Crystal	Space group	System	Theory	Remark	Result
Ba3GaTiN4	C2/c, monoclinic	-	PET-MAD, harmonic, on a structure that the potential relaxed and DFT didn't	-	lowest optical phonon at Γ (negative if imaginary) by a learned potential 36 cm⁻¹; highest phonon at Γ without the LO shift by a learned potential 778 cm⁻¹; lowest phonon among the waves that double the cell (negative if imaginary) by a learned potential 19 cm⁻¹; most imaginary phonon (negative, or 0 if there is none) by a learned potential 0 cm⁻¹; top of the phonon spectrum by a learned potential 802 cm⁻¹; mean phonon frequency by a learned potential 268 cm⁻¹
MoO (molybdenum monoxide)	P-1, triclinic	-	r2SCAN	-	density 7.91 g/cm³; energy above competing phases 72 meV/atom; cohesive energy 5.75 eV/atom
Fe3Co4Zn	P4/mbm, tetragonal	-	r2SCAN	-	volume 11.5 Å³/atom
Au2SbO3	Pnn2, orthorhombic	-	r2SCAN+rVV10	-	energy of formation -0.59 eV/atom
Be2SiSe4	I-4, tetragonal	-	r2SCAN+rVV10	-	density 4.34 g/cm³; energy above competing phases 44 meV/atom; cohesive energy 4.05 eV/atom
VMo2MnB8	R3m	double counting: fixed, bands: r2scan, kelvin: 600	r2SCAN+DMFT at 600 K with a fixed double counting, paramagnetic	-	paramagnet's gap by DMFT 0.0 eV; paramagnet's largest lasting local moment along one axis by DMFT 1.66 μB; largest instantaneous local moment along one axis by DMFT 2.40 μB
Nb2CuB2	P4/mbm, tetragonal	non-spin-polarized	r2SCAN	-	density 7.86 g/cm³; cohesive energy 6.36 eV/atom; states at Fermi level 0.293 per eV per atom
FeGeS2	Pbcm, orthorhombic	-	r2SCAN+rVV10	-	volume 18.2 Å³/atom
Sr3WP4	P-42_1c, tetragonal	-	r2SCAN	-	net moment 0.00 μB/atom
Ni2Sc2Te5	C2/m, monoclinic	-	r2SCAN+rVV10	the magnetic order is undecided	largest atomic moment 0.39 μB; magnetisation 0.01 T; size of the spin polarisation at Fermi level 1 %; lead of parallel spins over the best other order -1 meV per magnetic atom
VN2O7	P-1, triclinic	-	r2SCAN+U+rVV10	-	energy of formation -0.94 eV/atom
Y4Fe3CoB4	P-4m2, tetragonal	-	r2SCAN	the magnetic order is undecided	largest atomic moment 1.79 μB; magnetisation 0.27 T; size of the spin polarisation at Fermi level 31 %; lead of parallel spins over the best other order 1 meV per magnetic atom